barium indium niobate (Fm$\bar{3}$m) by r2SCAN+rVV10 -> volume per atom 14.2 A^3/atom
Dy$_3$Ni$_2$Ge$_3$ (Cmcm) by r²SCAN -> volume per atom 18.8 A^3/atom
CsSb$_5$Te$_8$ (C2/m) by r2SCAN+rVV10 -> volume per atom 36.0 A^3/atom
HfZrCN (R3m) by r²SCAN -> volume per atom 12.3 A^3/atom